With ωB97M-V//ωB97X-D3(BJ), we obtain for gaseous AlBr3(CO) (name: tribromo(carbonyl)aluminium) a bromine 4p content of the orbital vacated by vertical electron removal of 100 % and an RMS radius of the vertically ionized orbital of 2.5 Å.
With ωB97M-V//ωB97X-D3(BJ), we obtain for gaseous ReO3Br (name: bromotrioxorhenium) a bromine 4p content of the orbital vacated by vertical electron removal of 78 %, an oxygen 2p content of the orbital vacated by vertical electron removal of 21 % and an RMS radius of the vertically ionized orbital of 1.8 Å.